Computed values

Compound  Space group  Functional  Result
C18H6S3  P2_1, no. 4  r²SCAN+rVV10 shifted to the HSE06 gap  n∞ 2.19; clamped-ion dielectric permittivity ε(∞) 4.78; refractive index at 589 nm 2.35; birefringence Δn at long wavelengths 0.649; Δn(589 nm) 0.814; νd 8.2
scandium hafnium titanium nitride Sc3HfTi2N6  C2/m, no. 12  r²SCAN  mean Bader effective charge QB of Sc 1.79 e; mean Bader effective charge QB of Hf 2.23 e; mean Bader effective charge QB of Ti 1.87 e; mean Bader effective charge QB of N -1.89 e